First-principles data

PBE+D3(BJ) run on monoclinic CuGaBr4 (C2/m, #12) (remark: doubtful) finished: electron effective mass m* = 0.45 m_e
PET-MAD-S 1.6 (machine-learned potential) run on SiSSe, free-standing 2D crystal finished: lowest optical-branch frequency at the BZ center (negative for an imaginary mode) = 171.2 cm-1